Nb2V2Au3 in P3m1 by PET-OMat-S (machine-learned potential) (remark: not the ground state; doubtful: the cell and its end members may not have kept one structure) => mixing energy relative to Nb4Au3 and V4Au3 in the P6/mmm structure 10.28 meV per atom